Ag2GeTeS2 (Imm2, orthorhombic) by r2SCAN+rVV10 → hole effective mass along the a axis 0.16 mₑ, hole mass parallel to the c-axis 0.67 mₑ, hole effective mass along the b axis 11 mₑ
Tl3MnCl5 (I4/mcm, tetragonal) by r2SCAN+U+rVV10 → effective hole mass parallel to the ab plane 0.76 mₑ, hole mass parallel to the c-axis 35 mₑ
Sr3Ti2VO8 (P-3m1, trigonal) by r2SCAN+U → effective hole mass parallel to the ab plane 3.4 mₑ
YAlSe3 (Pm, monoclinic) by r2SCAN+rVV10 → hole effective mass at 3° from the normal to the ab plane 0.32 mₑ, hole effective mass along the b axis 1.6 mₑ, hole effective mass mh* at 3° from [100] 3.5 mₑ